{"formula": "the reaction CH3NCH* → CH3N* + CH* on Al-terminated Ni2Al3(10-11)", "xc": "harmonic transition-state theory on optB88-vdW//rev-vdW-DF2", "remark": "the same calculation in rev-vdW-DF2 missed its lab check on barriers", "log10 of the forward rate coefficient in s⁻¹ at 200 °C": -1.3, "log10 of the forward rate coefficient in s⁻¹ at 300 °C": 1.4, "log10 of the forward rate coefficient in s⁻¹ at 400 °C": 3.3, "log10 of the reverse reaction rate per site in s⁻¹ at unit coverages and 300 °C": -9.7}
{"formula": "the reaction CH2CNH* → CH2CN* + H* on Ni/Si-terminated NiSi(010) (axes b < a < c)", "xc": "harmonic transition-state theory on rev-vdW-DF2", "remark": "this method missed its lab check on barriers", "log10 of the forward rate coefficient in s⁻¹ at 200 °C": 0.2, "log10 of the forward rate coefficient in s⁻¹ at 300 °C": 2.5, "log10 of the forward rate coefficient in s⁻¹ at 400 °C": 4.0, "log10 of the reverse reaction rate per site in s⁻¹ at unit coverages and 300 °C": 4.8, "log10 of the reaction probability per gas-surface collision at 300 °C": 0.0}
{"formula": "SiH3CH3(ads) → SiH2CH3(ads) + H(ads) on TiSi2(111) (C54 phase, Si termination, Ti precoverage 17.6 nm⁻²)", "case": "1.36 nm² cell", "xc": "harmonic transition-state theory on RPBE//rev-vdW-DF2", "remark": "the program warned about an electronic state; an adsorbed state may be short-lived; it may split as it lands", "log10 of the forward rate coefficient in s⁻¹ at 200 °C": 13.0, "log10 of the forward rate coefficient in s⁻¹ at 300 °C": 13.0, "log10 of the forward rate coefficient in s⁻¹ at 400 °C": 13.0}
{"formula": "the reaction Ru(C6H6)(chd)* → Ru(cyclo[CCHCHCHCHCH])(chd)* + H* on Ru(0001) precovered with 7.5 CO per nm²", "case": "1.59 nm² cell, chd: 1,3-cyclohexadiene", "xc": "harmonic transition-state theory on RPBE//rev-vdW-DF2", "remark": "the reactant is unbound in this method, so this means little", "log10 of the forward rate coefficient in s⁻¹ at 200 °C": 8.4, "log10 of the forward rate coefficient in s⁻¹ at 300 °C": 9.3, "log10 of the forward rate coefficient in s⁻¹ at 400 °C": 10.0}
{"formula": "reaction CHC* → C2* + H* on Ru/Si-terminated CsCl-type RuSi(110) precovered with 14.4 Si per nm²", "case": "0.97 nm² cell", "xc": "harmonic transition-state theory on RPBE//rev-vdW-DF2", "remark": "an adsorbed state may be short-lived; the barrier may be too high, as the path starts above the reactants' lowest state; the surface itself rearranges", "log10 of the forward rate coefficient in s⁻¹ at 200 °C": -5.5, "log10 of the forward rate coefficient in s⁻¹ at 300 °C": -2.1, "log10 of the forward rate coefficient in s⁻¹ at 400 °C": 0.3}
{"formula": "reaction Ir(EtCp)(chd)* → Ir(chd)* + (EtCp)* on Ir(211) precovered with 1.6 (EtCp) per nm²", "case": "1.82 nm² cell, chd: 1,3-cyclohexadiene", "xc": "harmonic transition-state theory on RPBE//rev-vdW-DF2", "remark": "an adsorbate's ring lies on the surface, and has nearly left its metal; the barrier may be far too high, as the path may not begin at the reactant's lowest pose; may be too fast, as any rise to the separated fragments isn't counted; the reactant is unbound in this method, so this means little", "log10 of the forward rate coefficient in s⁻¹ at 200 °C": 4.5, "log10 of the forward rate coefficient in s⁻¹ at 300 °C": 6.1, "log10 of the forward rate coefficient in s⁻¹ at 400 °C": 7.2}
{"formula": "reaction Cu(acac)* + H* → Cu* + Hacac* on Al/Cu-terminated η2-CuAl(001) (axes b < c < a)", "case": "Hacac: acetylacetone (enol), acac: acetylacetonate", "xc": "harmonic transition-state theory on RPBE//rev-vdW-DF2", "remark": "the saddle is only one stage's, and another may be higher; DFT didn't follow the whole path", "log10 of the forward rate constant in s⁻¹ at 200 °C, per site at unit coverages": -4.8, "log10 of the forward rate constant in s⁻¹ at 300 °C, per site at unit coverages": -1.7, "log10 of the forward rate constant in s⁻¹ at 400 °C, per site at unit coverages": 0.5, "log10 of the reverse reaction rate per site in s⁻¹ at unit coverages and 300 °C": 1.0}
{"formula": "Rh(CF3C(O)CC(CF3)O)(CO)2(ads) → Rh(CO)2(ads) + CF3C(O)CC(CF3)O(ads) on Rh(111)", "xc": "harmonic transition-state theory on optB88-vdW//rev-vdW-DF2", "remark": "the same calculation in rev-vdW-DF2 missed its lab check on barriers; the saddle has no imaginary mode on a rigid slab; the barrier may be far too high, as the path may not begin at the reactant's lowest pose", "log10 of the forward rate coefficient in s⁻¹ at 200 °C": 9.2, "log10 of the forward rate coefficient in s⁻¹ at 300 °C": 9.9, "log10 of the forward rate coefficient in s⁻¹ at 400 °C": 10.3}
{"formula": "SiH3Cl* → SiH3* + Cl* over Si-terminated NbSi2(10-12) in the presence of 3.9 N(CH3)2 per nm²", "case": "1.53 nm² cell", "xc": "harmonic transition-state theory on RPBE//rev-vdW-DF2", "remark": "an adsorbed state may be short-lived; the layer rearranges into a higher form than its reference, and a lower one may exist; only an estimate, as no saddle converged; the reactant is unbound in this method, so this means little", "log10 of the forward rate coefficient in s⁻¹ at 200 °C": 0.7, "log10 of the forward rate coefficient in s⁻¹ at 300 °C": 2.4, "log10 of the forward rate coefficient in s⁻¹ at 400 °C": 3.6}
{"formula": "the reaction Al(CH3)2Cl* → Al(CH3)Cl* + CH3* on Al/Ir-terminated IrAl(110) precovered with 15.6 Ir per nm²", "case": "1.02 nm² cell", "xc": "harmonic transition-state theory on r2SCAN+rVV10//rev-vdW-DF2", "remark": "the same calculation in rev-vdW-DF2 missed its lab check on clean surfaces' barriers; a bond is so stretched that an adsorbate may be little more than its pieces; an adsorbed state may be short-lived; it may split as it lands; may be too fast, as any rise to the separated fragments isn't counted; further bonds break past the saddle", "log10 of the forward rate coefficient in s⁻¹ at 200 °C": 8.8, "log10 of the forward rate coefficient in s⁻¹ at 300 °C": 9.6, "log10 of the forward rate coefficient in s⁻¹ at 400 °C": 10.2}
{"formula": "dissociation of adsorbed MoCl5 into adsorbed MoCl4 and Cl on Al-precovered Mo(321) (5.4 Al atoms per nm²)", "case": "1.11 nm² cell", "xc": "harmonic transition-state theory on RPBE//rev-vdW-DF2", "remark": "it may split as it lands; may be too fast, as any rise to the separated fragments isn't counted", "log10 of the forward rate coefficient in s⁻¹ at 200 °C": 12.9, "log10 of the forward rate coefficient in s⁻¹ at 300 °C": 12.8, "log10 of the forward rate coefficient in s⁻¹ at 400 °C": 12.8}
{"formula": "decomposition of surface-bound CO to atomic C and O on the aluminum-terminated (100) facet of NiAl", "xc": "harmonic transition-state theory on rev-vdW-DF2", "remark": "this method missed its lab check on barriers", "log10 of the forward rate coefficient in s⁻¹ at 200 °C": 8.3, "log10 of the forward rate coefficient in s⁻¹ at 300 °C": 9.1, "log10 of the forward rate coefficient in s⁻¹ at 400 °C": 9.7, "log10 of the reverse reaction rate per site in s⁻¹ at unit coverages and 300 °C": -6.1, "log10 of the reaction probability per gas-surface collision at 300 °C": 0.0}
{"formula": "reaction Co(acac)3* → Co(acac)2* + acac* on Co/Si-terminated CoSi2(110)", "case": "acac: acetylacetonate", "xc": "harmonic transition-state theory on RPBE//rev-vdW-DF2", "remark": "DFT didn't follow the whole path; the reactant is unbound in this method, so this means little", "log10 of the forward rate coefficient in s⁻¹ at 200 °C": 9.8, "log10 of the forward rate coefficient in s⁻¹ at 300 °C": 10.6, "log10 of the forward rate coefficient in s⁻¹ at 400 °C": 11.2}
{"formula": "the reaction Al(CH3)3Cl* + ZrCl3* → Al(CH3)2Cl* + Zr(CH3)Cl3* on Al-terminated D023-ZrAl3(110)", "xc": "harmonic transition-state theory on RPBE//rev-vdW-DF2", "remark": "the path's real top is probably higher; only an estimate, as no saddle converged", "log10 of the forward rate constant in s⁻¹ at 200 °C, per site at unit coverages": 10.1, "log10 of the forward rate constant in s⁻¹ at 300 °C, per site at unit coverages": 10.5, "log10 of the forward rate constant in s⁻¹ at 400 °C, per site at unit coverages": 10.8, "log10 of the reverse reaction rate per site in s⁻¹ at unit coverages and 300 °C": 5.9}
{"formula": "dissociation of adsorbed HBr into adsorbed Br and H on Si-terminated Mo3Si(110) precovered with 7.4 Br per nm²", "case": "1.35 nm² cell", "xc": "harmonic transition-state theory on RPBE//rev-vdW-DF2", "remark": "the layer rearranges into a higher form than its reference, and a lower one may exist", "log10 of the forward rate coefficient in s⁻¹ at 200 °C": -3.2, "log10 of the forward rate coefficient in s⁻¹ at 300 °C": -0.5, "log10 of the forward rate coefficient in s⁻¹ at 400 °C": 1.4, "log10 of the reverse reaction rate per site in s⁻¹ at unit coverages and 300 °C": 5.0, "log10 of the reactive sticking coefficient at 300 °C, neglecting site blocking by the layer": -15.8}
{"formula": "the reaction CHNH2* → NH2* + CH* on Sc/Si-terminated ScSi(010) (axes c < a < b)", "xc": "harmonic transition-state theory on optB88-vdW//rev-vdW-DF2", "remark": "the same calculation in rev-vdW-DF2 missed its lab check on barriers", "log10 of the forward rate coefficient in s⁻¹ at 200 °C": 8.4, "log10 of the forward rate coefficient in s⁻¹ at 300 °C": 9.3, "log10 of the forward rate coefficient in s⁻¹ at 400 °C": 9.9, "log10 of the reverse reaction rate per site in s⁻¹ at unit coverages and 300 °C": -5.1}
{"formula": "the reaction Al(CH3)2Cl* → Al(CH3)Cl* + CH3* on Al/Co-terminated CoAl(110) precovered with 14.3 Al per nm²", "case": "0.91 nm² cell", "xc": "harmonic transition-state theory on RPBE//rev-vdW-DF2", "remark": "it may split as it lands; may be too fast, as any rise to the separated fragments isn't counted", "log10 of the forward rate coefficient in s⁻¹ at 200 °C": 13.0, "log10 of the forward rate coefficient in s⁻¹ at 300 °C": 13.1, "log10 of the forward rate coefficient in s⁻¹ at 400 °C": 13.1}
{"formula": "the reaction Si3H8* + F* → SiH3SiH2SiH2* + HF* on Si-terminated tetragonal MoSi2(112) precovered with 14.5 F per nm²", "case": "1.24 nm² cell", "xc": "harmonic transition-state theory on RPBE//rev-vdW-DF2", "remark": "the surface itself rearranges; the layer rearranges into a lower form than its reference; the layer has a lower arrangement that the search missed; the barrier may be far too high, as the path may not begin at the reactant's lowest pose; the layer rearranges into a higher form than its reference, and a lower one may exist; may include a further rebuilding of the surface", "log10 of the forward rate constant in s⁻¹ at 200 °C, per site at unit coverages": -24.7, "log10 of the forward rate constant in s⁻¹ at 300 °C, per site at unit coverages": -18.3, "log10 of the forward rate constant in s⁻¹ at 400 °C, per site at unit coverages": -13.8}
{"formula": "the reaction Sc(Me-amd)3* → Sc(Me-amd)2* + Me-amd* on Al/Sc-terminated Al3Sc(111) precovered with 2.5 CH3CH(CH2)CH3 per nm²", "case": "2.03 nm² cell, Me-amd: N,N'-dimethylacetamidinate", "xc": "harmonic transition-state theory on RPBE//rev-vdW-DF2", "remark": "may be too fast, as any rise to the separated fragments isn't counted; the reactant is unbound in this method, so this means little", "log10 of the forward rate coefficient in s⁻¹ at 200 °C": 3.2, "log10 of the forward rate coefficient in s⁻¹ at 300 °C": 4.9, "log10 of the forward rate coefficient in s⁻¹ at 400 °C": 6.1}
{"formula": "POF3(ads) → PF3(ads) + O(ads) on the Pt(111) surface", "xc": "harmonic transition-state theory on rev-vdW-DF2", "remark": "this method missed its lab check on barriers; the barrier may be too low, as DFT didn't follow the whole path", "log10 of the forward rate coefficient in s⁻¹ at 200 °C": 4.5, "log10 of the forward rate coefficient in s⁻¹ at 300 °C": 5.7, "log10 of the forward rate coefficient in s⁻¹ at 400 °C": 6.5, "log10 of the reverse reaction rate per site in s⁻¹ at unit coverages and 300 °C": 6.5, "log10 of the reaction probability per gas-surface collision at 300 °C": -7.5}
{"formula": "reaction Al(hfac)* → Al* + hfac* on Al-terminated θ-CuAl2(001) precovered with 8.2 F per nm²", "case": "1.83 nm² cell, hfac: hexafluoroacetylacetonate", "xc": "harmonic transition-state theory on RPBE//rev-vdW-DF2", "remark": "the surface itself rearranges; the barrier may be too high, as the path starts above the reactants' lowest state; the layer rearranges into a higher form than its reference, and a lower one may exist; may include a further rebuilding of the surface", "log10 of the forward rate coefficient in s⁻¹ at 200 °C": -8.5, "log10 of the forward rate coefficient in s⁻¹ at 300 °C": -4.8, "log10 of the forward rate coefficient in s⁻¹ at 400 °C": -2.3}
{"formula": "reaction SiH3CH3* → CH3* + SiH3* on Si-terminated tetragonal WSi2(112) precovered with 4.8 CH3 per nm²", "case": "1.24 nm² cell", "xc": "harmonic transition-state theory on optB88-vdW//rev-vdW-DF2", "remark": "the same calculation in rev-vdW-DF2 missed its lab check on clean surfaces' barriers; the surface itself rearranges; the layer rearranges into a higher form than its reference, and a lower one may exist; DFT didn't follow the whole path; further bonds break past the saddle", "log10 of the forward rate coefficient in s⁻¹ at 200 °C": -9.6, "log10 of the forward rate coefficient in s⁻¹ at 300 °C": -6.1, "log10 of the forward rate coefficient in s⁻¹ at 400 °C": -3.6, "log10 of the reverse reaction rate per site in s⁻¹ at unit coverages and 300 °C": 3.6, "log10 of the reactive sticking coefficient at 300 °C, neglecting site blocking by the layer": -18.7}
{"formula": "reaction Pt(CH3)3(Cp)* → Pt(cyclo[CCHCHCHCH])(CH3)3* + H* on Si-terminated PtSi(011) (axes b < a < c) precovered with 17.7 Pt per nm²", "case": "1.58 nm² cell", "xc": "harmonic transition-state theory on RPBE//rev-vdW-DF2", "remark": "an adsorbed state may be short-lived; the surface itself rearranges; may be too fast, as any rise to the separated fragments isn't counted", "log10 of the forward rate coefficient in s⁻¹ at 200 °C": 4.7, "log10 of the forward rate coefficient in s⁻¹ at 300 °C": 6.3, "log10 of the forward rate coefficient in s⁻¹ at 400 °C": 7.4}
{"formula": "reaction Ta((CH3)3CN)(HN(CH3)2)N* → Ta((CH3)3CN)N* + HN(CH3)2* on N-terminated ε-TaN(10-11)", "xc": "harmonic transition-state theory on optB88-vdW//rev-vdW-DF2", "remark": "the same calculation in rev-vdW-DF2 missed its lab check on barriers; the barrier may be far too high, as the path may not begin at the reactant's lowest pose; the saddle is mainly another motion than the bond's breaking", "log10 of the forward rate coefficient in s⁻¹ at 200 °C": 0.1, "log10 of the forward rate coefficient in s⁻¹ at 300 °C": 2.4, "log10 of the forward rate coefficient in s⁻¹ at 400 °C": 4.1, "log10 of the reverse reaction rate per site in s⁻¹ at unit coverages and 300 °C": 2.2}